| Formula | Case | Method | Remark | Result |
|---|---|---|---|---|
| 2×1-reconstructed (100) face of silicon with each row consisting of identically oriented NH2–Si–Si–H dimers | band of the antisymmetric C-H stretch of CH3 bonded to C (6 modes per cell) at the reacting site after the step N-H* + Hf(NEtMe)4 → N-Hf(NEtMe)3* + HNEtMe, lateral cell size 1.2 nm² | r2SCAN+rVV10 | the product may have lower forms | harmonic freq. (intensity-weighted avg.) 3086 cm⁻¹; anharmonic frequency (Morse estimate) 2957 cm⁻¹; harmonic wavenumber ν̃ of the deuterated analogue (D instead of H) 2285 cm⁻¹ |
| PF_ads → F_ads + P_ads on Mo/Si-terminated tetragonal MoSi2(110) | - | RPBE//rev-vdW-DF2 | not checked against measurements | reaction energy for separately adsorbed reactants and products -1.29 eV |
| O_i close to the Si(111)–SiO2 boundary | depth 0.7 Å in Si (interface 2), bonded to 2 Si in charge state 0 and to 2 Si in charge state -2 | HISS | one site in one model; its rebonding leaves an atom further out short of a bond; the defect moves or rebonds away from this site; its depth differs with its charge; the same calculation in HSE06 missed its lab check | spacing of the (q/q−1) and (q+1/q) charge transition levels, U_eff = ε(q/q−1) − ε(q+1/q), at q = -1 -2.03 eV |
| non-crystalline GeS2 | reaction Ge-S + H2S → Ge-SH + H-S of one molecule with one Ge-S bond, site selected as typical, Ge–S distance 2.22 Å, first shell of 4 S for the attacked Ge and 2 Ge for the leaving S, Ge–S–Ge = 106° | PBE0-D3(BJ) on r2SCAN+rVV10 geometries | the same calculation in r2SCAN+rVV10 missed its lab check on reaction energies; a learned potential made the glass | Δ_rE relative to the infinitely separated molecule and glass, negative if exoergic 0.09 eV |